First-principles data

With r²SCAN, we obtain for N replacing O near the interface of an amorphous HfO2 layer on amorphous SiO2 (1.3 Å into the amorphous HfO2 from interface 1, at a site bonded to 3 Hf, Fermi level at the VBM of amorphous HfO2, against N2 molecules and O2 molecules) (remark: one site in one model; includes a wider rearrangement of the stack; not converged with the cell's size; an unsure charge correction; not checked against measurements) a formation energy (charge +5) of -0.04 eV.